HSE06 gives lanthanum oxynitrate in P-62m a theoretical electronic band gap of 3.37 eV.
r2SCAN predicts that intermetallic FeIr2Be in Fm-3m has a cell volume per atom of 12.3 Å3/atom.